DFT results

LDA run on B2 CoAl, neutral Co vacancy, 32-atom host supercell finished: density of states within about 0.4 eV of the Fermi level = 0.455 states/eV per atom
PBE run on Cu₃ZnO₄ (Pmmm) finished: density of states within about 0.4 eV of the Fermi level = 0.699 states/eV per atom
PBEsol run on NaTh3 (Pm-3m) finished: density of states within about 0.4 eV of the Fermi level = 1.451 states/eV per atom
AM05 run on CaC2-type LaC₂, B-on-C substitution, substitution level 1/16 finished: density of states within about 0.4 eV of the Fermi level = 0.322 states/eV per atom
PBE run on IrPtSi₂ (Pmn2₁), As-on-Si substitution (site 1 of 2), substitution level 1/16 finished: density of states within about 0.4 eV of the Fermi level = 0.177 states/eV per atom
PBEsol run on Ge₃C₂ (Cm) finished: density of states within about 0.4 eV of the Fermi level = 0.205 states/eV per atom
SCAN run on MnPdAs (P31m) finished: density of states within about 0.4 eV of the Fermi level = 0.337 states/eV per atom, spin polarisation near the Fermi level = 34.85 %, largest spin moment on one atom = 4.091 μB
PBEsol run on SnGe (P63mc), neutral Ge-on-Sn antisite, 36-atom cell finished: density of states within about 0.4 eV of the Fermi level = 0.093 states/eV per atom